| compound | symmetry | case | theory | remark | result |
|---|---|---|---|---|---|
| Co2NiAl | No. 225 | +1.6% uniaxial strain along [111], other dimensions held | SCAN | - | calculated band gap 0.0 eV |
| MoFeIr2 | No. 47 | - | SevenNet-0 (machine-learned potential) | not the ground state | energy of formation -0.3 eV/atom |
| Ba2PdS | No. 227 | - | r²SCAN | - | hole mass (harmonic mean over directions) 0.787 m_e; energy relative to the R-3m order 0.593 meV/atom |
| Na2ZnBr4 | No. 65 | -1% biaxial strain in the (001) plane | r²SCAN | - | mean electron mass 0.40 m_e |
| C4H10F4GeS2 | P21/c | at 3 GPa | HSE06+D3(BJ) | - | calculated band gap 6.1 eV |
| ZnGeS3 | R-3 | - | PBEsol | doubtful: it relaxed to a cell whose proportions differ from the given one's by over 8% | calculated smallest direct gap 1.034 eV |
| Ti2Al5 | No. 166 | - | MACE-MPA-0 (machine-learned potential) | - | volume 17 Å³/atom |
| Ni3Cu2 | No. 166 | - | r²SCAN | - | net moment 0.4 μB/atom |
| C4H8I4Sn | P-421c | +1.5% biaxial strain in the (110) plane | DD-r2SCANH | - | calculated band gap 5.7 eV |
| MgAl2SiO6 | No. 146 | - | SevenNet-l3i5 (machine-learned potential) | without LO-TO splitting | top optical phonon 744 cm-1 |
| La3Pt2AuIn3 | No. 189 | - | r²SCAN | - | density of states within about 0.2 eV of the Fermi level 0.614 states/eV per atom |
| VCo5Al2 | No. 166 | - | r2SCAN+rVV10 | doubtful | net moment 0.9 μB/atom |
| HgZn4S2Te3 | No. 8 | -2.25% biaxial strain in the (001) plane | vdW-DF3-opt2 | - | calculated smallest direct gap 0.392 eV |
| AuCu2GaS4 | No. 121 | - | MS-PBEl | - | reflectance at 589 nm 3.262 %; refractive index at 589 nm 1.335; extinction coefficient at 589 nm 0.260; refractive index at 193 nm 2.147; extinction coefficient at 193 nm 1.425 |
| CuAuAgSn2 | P3m1 | - | LDA (VWN) | - | density of states within about 0.2 eV of the Fermi level 0.426 states/eV per atom |
| K2LiAg3V2O8 | P-4 | -1% biaxial strain in the (001) plane | PBEsol | - | calculated smallest direct gap 1.676 eV |